Simulation summary

In experiments on SrTiO3 (Pm-3m), the smallest direct gap is 3.75 eV (cubic perovskite, Γ-Γ). Calculations on cubic SrTiO₃ in Pm3̄m with vdW-DF-C09 yield a calculated Eg^dir of 2.220 eV.

With DFT-r2SCAN, we obtain for LaScOS₂ in P4/nmm an atomic volume of 20.4 Å3/atom.

Calculations on Cu₄As₆N₁₂O in I4̄3m (at 3 GPa) with DFT-r2SCAN yield a total magnetic moment per atom of 0.17 μ_B/atom.

Calculations on FePdMg₂N in P4/mmm with MACE-MPA-0 (machine-learned potential) yield an elastic stiffness constant C44 of 56.50 GPa, a νH of 0.295, a longitudinal wave speed cL in a polycrystal of 5.325 km/s, a polycrystalline transverse sound velocity of 2.870 km/s and a Debye temperature from elastic constants of 402.3 K.

Calculations on TaWCo₃Cu in R3m with r2SCAN+rVV10 yield a mean density of states in a window of roughly ±0.2 eV centred on EF of 0.925 states/eV per atom, a spin polarization near the Fermi level of -10.42 % and a largest single-site spin moment (m_max) of 1.869 μ_B.

Calculations on HgGeTe in P3m1 with r2SCAN+rVV10 (remark: doubtful) yield a unit cell dimension c of 5.479 Å.

Calculations on Ti2WRuN4 in P-6m2 with WC yield a mean density of states in a window of roughly ±0.2 eV centred on EF of 0.546 states/eV per atom.

With mBJ, we obtain for Al₂GeS in I4̄2d (at 2 GPa) an effective mass of electrons of 0.36 m_0.

With r2SCAN+rVV10, we obtain for Ge3Si6C5 in R3m (at 3 GPa) a lattice parameter a of 2.907 Å, a unit cell dimension c of 71.91 Å, a theoretical density of 4.227 g/cm³, an average nearest-neighbor distance of 1.974 Å, a minimum first-shell distance around C of 1.511 Å and a distance from carbon to the furthest atom in its first coordination sphere of 1.931 Å.

Calculations on AuAlGeSe4 in I-4 with DFT-PBEsol yield a softest optical mode frequency at q = 0 (negative if unstable) of 36.66 cm^-1.

With MS2, we obtain for Mn in P63/mmc (at 15 GPa) a mean density of states in a window of roughly ±0.2 eV centred on EF of 1.126 states/eV per atom.

Calculations on V₆OsCo in Pm3̄ with DFT-PBEsol yield a mean density of states in a window of roughly ±0.2 eV centred on EF of 0.862 states/eV per atom.

Calculations on TlNbF₈ in Amm2 with DSH yield a lowest photon energy hν with α ≥ 10 μm⁻¹ of 7.643 eV, an optical reflectance for 589 nm light of 4.654 %, an index of refraction n for 589 nm light of 1.550, an extinction coefficient at 589 nm of 0.000, an index of refraction n for 193 nm light of 1.711 and an extinction coefficient at 193 nm of 0.000.

With DFT-HSE06, we obtain for Ti2Nb4Mo8AlAg in C2/m a calculated energy gap of 0.00 eV.

Calculations on Ge₄SOTe₂ in Fmm2 with DFT-HSE06 yield a calculated Eg^dir of 0.757 eV.

With PBEsol+DMFT, we obtain for Ba₂NiI in P2₁/m a largest lasting magnetic moment of any d shell in the paramagnetic regime of 0.006 μ_B, a largest instantaneous d-shell magnetic moment of 0.436 μ_B and a m*/m_band of 1.000.